a slab model of the tetragonal ZrO$_{2}$ (110) surface (P42/nmc, free-standing, 6 cation layers) (clean surfaces, relaxed under symmetry constraints at biaxial strain ε = +3%, indices of the 3.6 × 3.6 × 5.2 Å bulk cell) was studied in HSE06 on r²SCAN+rVV10 geometries (remark: not checked against measurements; keeps its phase only while its symmetry is held; the k-mesh can miss a band edge), where its ionisation energy (mean of both faces) equals 7.72 eV, its electron affinity (mean of both faces) equals 3.36 eV and its calculated band gap (counting any surface states) equals 4.35 eV. a free-standing HfO$_{2}$ slab (parent phase: polar orthorhombic Pca21, orientation: (100), cation layers: 4) (polar axis [001], F-substituted surfaces, 2 O per 25 Å² on each face exchanged for 2 F apiece) was studied in r²SCAN+rVV10 (remark: not checked against measurements; the k-mesh can miss a band edge), where its ionisation energy (mean of both faces) equals 9.66 eV, its electron affinity (mean of both faces) equals 4.47 eV and its calculated band gap (counting any surface states) equals 5.19 eV.